r2SCAN gives a neutral Co vacancy in Co2GaGe2 (space group P-3m1) (30-atom cell) a mean outward displacement of first-shell atoms from the defect site of -0.018 Å and a greatest distance moved by any host atom of 0.102 Å.
r2SCAN gives a neutral germanium vacancy (V_Ge) (site 8 of 8) in ordered Sn0.375Si0.125Ge0.5 (space group Cm, #8) (48-site supercell) (remark: doubtful: a label or description may not fit the structure that was computed) a mean outward displacement of first-shell atoms from the defect site of -0.493 Å.
r2SCAN gives a neutral tantalum vacancy (V_Ta) (site 1 of 7) in ordered Ta1.75Nb0.25N (space group P3m1, #156) (48-site supercell) a mean outward displacement of first-shell atoms from the defect site of 0.030 Å and a greatest distance moved by any host atom of 0.069 Å.
r2SCAN gives a neutral sulfur vacancy (V_S) (next to 4 Cd and 2 Mg) in Mg2Cd2S3Se (space group Cmmm, #65) (32-site supercell) a mean outward displacement of first-shell atoms from the defect site of -0.161 Å and a greatest distance moved by any host atom of 0.870 Å.
r2SCAN predicts that a neutral Cl-on-Br antisite in RbTlClBr (space group P4/mmm) (32-atom cell) has a mean outward displacement of first-shell atoms from the defect site of -0.063 Å and a greatest distance moved by any host atom of 0.074 Å.
r2SCAN predicts that a neutral vanadium-on-tungsten antisite defect (site 3 of 3) in V2W3CN4 (space group P3m1, #156) (40-site supercell) has a mean outward displacement of first-shell atoms from the defect site of -0.022 Å and a greatest distance moved by any host atom of 0.043 Å.
HSE06 gives a neutral S-on-Br antisite in ScBi2S4Br (space group C2/m) (48-atom cell) a mean outward displacement of first-shell atoms from the defect site of -0.025 Å and a greatest distance moved by any host atom of 0.059 Å.
r2SCAN gives a neutral zinc vacancy (V_Zn) (14-fold site) in TaCu2Zn3 (space group P4/mmm, #123) (24-site supercell) a mean outward displacement of first-shell atoms from the defect site of -0.056 Å and a greatest distance moved by any host atom of 0.096 Å.